First-principles data

rev-vdW-DF2 predicts that a single Mg adatom on hydroxylated monoclinic HfO2(-111), with 2.3 terminal OH and 2.3 bridging OH per nm² (unreacted with the surface) (remark: the same calculation in r2SCAN+rVV10 missed its lab check) has an adatom adsorption energy vs. free atom, sign chosen so that positive means bound of 0.57 eV.
r2SCAN+rVV10 gives a single Bi adatom on bare TiC(100) (unreacted with the surface) (remark: this method missed its lab check) an adatom adsorption energy vs. free atom, sign chosen so that positive means bound of 2.27 eV.